Computed values

compound  symmetry  case  functional  remark  result
CuRh14Mg  P4/mmm  -  r²SCAN  -  4d-projected local density of states at the Fermi level per eV per rhodium atom 1.37; 3d-projected local density of states at the Fermi level per eV per copper atom 0.79
Ni4BaSb2  R-3m  -  r²SCAN  -  N(EF) 0.50 per eV per atom
AlLi3As2  Ibam  -  r²SCAN  -  me*[010] 0.40 m_0; effective electron mass in the a direction 0.59 m_0; me* along c 1.4 m_0
Al3CoV12  Pmmm  -  r²SCAN  -  N(EF) 1.15 per eV per atom
Sr4OI6  P6_3mc  -  r2SCAN+rVV10  -  VB1–VB2 splitting 0.01 eV
Bi4AgLa2  P-4m2  -  r2SCAN+rVV10  -  imaginary dielectric function ε2 (interband only) at 0.5 eV 52; imaginary dielectric function ε2 (interband only) at 0.75 eV 32; imaginary dielectric function ε2 (interband only) at 1 eV 21; imaginary dielectric function ε2 (interband only) at 1.25 eV 14; imaginary dielectric function ε2 (interband only) at 1.5 eV 10; imaginary dielectric function ε2 (interband only) at 2 eV 11
HfZr2Ni4Bi2Sb2  I-42m  121Sb Mössbauer spectrum  r²SCAN  -  Sb Mössbauer isomer shift with respect to InSb 2.26 mm/s; antimony nuclear quadrupole coupling e²Qq 3.40 mm/s; antimony electric field gradient (Vzz) -7.76 ×10²¹ V/m²; Sb-site field-gradient asymmetry parameter 0.78
BiIn2Au4  C2/c  -  r²SCAN  -  5d-projected local density of states at the Fermi level per eV per gold atom 0.086; 5s-projected local density of states at the Fermi level per eV per indium atom 0.12; 5p-projected local density of states at the Fermi level per eV per indium atom 0.34; 6s-projected local density of states at the Fermi level per eV per bismuth atom 0.025; 6p-projected local density of states at the Fermi level per eV per bismuth atom 0.72
Cu3Ni2  R-3m  -  r²SCAN  -  worst-axis ρ0λ 13.9 ×10⁻¹⁶ Ω m²
RhNi14Cr  Amm2  -  r2SCAN with spin–orbit coupling  -  magnetocrystalline anisotropy constant 0.29 MJ/m³; E_MCA 0.021 meV per magnetic atom; μ₀H_a 0.85 T; magnetic hardness parameter 0.70; upper limit of the energy product 150 kJ/m³; spin magnetisation 0.87 T
CuAsF5  C2/c  -  r2SCAN+U+rVV10  -  ΔHf -2.04 eV/atom
Al2Ni9Nb  P4/mmm  -  r²SCAN  -  niobium electric field gradient (Vzz) 1.49 ×10²¹ V/m²; Nb-site field-gradient asymmetry parameter 0.00; modulus of the niobium nuclear quadrupole coupling e²Qq/h 11.5 MHz; highest NQR transition frequency for Nb 1.92 MHz; aluminum electric field gradient (Vzz) 0.02 ×10²¹ V/m²
C8H9ClN4O  P-1  -  r2SCAN+rVV10  -  ΔHf -0.24 eV/atom
La2(SO4)3 (lanthanum sulphate)  C2/c  -  r²SCAN  -  band gap pressure coefficient 130 meV/GPa; theoretical V(dE_g/dV) -6.73 eV; inverse volume compressibility 51.7 GPa
H2SO5  Pbca  -  r2SCAN+rVV10  -  sulfur electric field gradient (Vzz) -6.41 ×10²¹ V/m²; S-site field-gradient asymmetry parameter 0.76; modulus of the sulfur nuclear quadrupole coupling e²Qq/h 10.8 MHz; highest NQR transition frequency for S 5.88 MHz
vergasovaite (Cu3MoO9S)  -  -  r²SCAN  -  distance to the convex hull 0.0 meV per atom; atomization energy per atom 4.61 eV/atom; ρ 4.52 g/cm3
Cu2Si  C2/m  -  r²SCAN  -  dNN(Cu–Si) 2.44 Å
Sr2LiAtO6  C2/m  -  r²SCAN  -  ΔHf -1.85 eV/atom
Al9Co2Ba  P6/mmm  -  r²SCAN  -  average atomic basin volume of barium from Bader analysis 27.0 Å^3; average atomic basin volume of cobalt from Bader analysis 34.5 Å^3; average atomic basin volume of aluminum from Bader analysis 12.9 Å^3
SnMn  P6_3/mmc  -  r²SCAN  -  shear modulus μ 30.4 GPa; Young's modulus E 79.2 GPa; Poisson's ratio (μ) 0.30; ρ 6.94 g/cm3; inverse volume compressibility 65.9 GPa; universal anisotropy factor AU 3.2
Mg3La6N  R-3m  -  r²SCAN  -  average QTAIM charge of La 0.53 e; average QTAIM charge of Mg -0.46 e; average QTAIM charge of N -1.81 e
Nb8Al  Fmmm  -  r²SCAN  -  minimum Nb–Nb interatomic distance 2.77 Å; dNN(Nb–Al) 2.86 Å
Cd2SrP2  P-3m1  -  r²SCAN  -  band gap pressure coefficient 62.2 meV/GPa; theoretical V(dE_g/dV) -3.67 eV; theoretical direct band gap deformation potential ∂Eg,dir/∂ln V -3.67 eV; inverse volume compressibility 59.0 GPa
AlNiRh2  P4/mmm  -  r²SCAN  -  magnetic moment per atom 0.00 μB/atom
ilmenite silver metaantimonate  R-3  -  r²SCAN  -  oxygen electric field gradient (Vzz) -9.00 ×10²¹ V/m²; O-site field-gradient asymmetry parameter 0.75; modulus of the oxygen nuclear quadrupole coupling e²Qq/h 5.57 MHz; highest NQR transition frequency for O 1.54 MHz
Y8PTe4S3  R-3m  -  r2SCAN+rVV10  -  4d-projected local density of states at the Fermi level per eV per yttrium atom 0.44; 3p-projected local density of states at the Fermi level per eV per phosphorus atom 0.040; 5s-projected local density of states at the Fermi level per eV per tellurium atom 0.004; 5p-projected local density of states at the Fermi level per eV per tellurium atom 0.055; 3p-projected local density of states at the Fermi level per eV per sulfur atom 0.033
AlRu2Nb6  C2/m  -  r²SCAN  -  average QTAIM charge of Nb 0.37 e; average QTAIM charge of Ru -1.50 e; average QTAIM charge of Al 0.79 e
Na3Ti2O10P2F  Fmm2  -  r²SCAN  -  average QTAIM charge of Na 0.90 e; average QTAIM charge of Ti 2.35 e; average QTAIM charge of P 3.89 e; average QTAIM charge of O -1.44 e; average QTAIM charge of F -0.81 e
ScSr2LiB4O10  P2_1/c  -  r²SCAN  -  Sc 3d electron count per atom (filled states) 1.2; centre of gravity of the occupied Sc 3d states with respect to the top of the valence band -3.11 eV; B 2p electron count per atom (filled states) 1.1; centre of gravity of the occupied B 2p states with respect to the top of the valence band -4.41 eV; O 2p electron count per atom (filled states) 5.0; centre of gravity of the occupied O 2p states with respect to the top of the valence band -2.61 eV
Sc5Mn  C2/m  -  r²SCAN  -  logarithmic volume derivative of the magnetic moment 0.34; inverse volume compressibility 56.1 GPa
Co6Fe5Ge  Immm  -  r²SCAN  metallic, and in good metals electrons carry most of the heat  B/G ratio 1.73; longitudinal sound velocity 6.41 km/s; shear wave velocity 3.66 km/s; average speed of sound 4.07 km/s; T_Debye 536 K; minimum lattice thermal conductivity κ_min 1.5 W/(m·K)
AlFe2Ge  Fm-3m  -  r²SCAN  -  N(EF) 0.56 per eV per atom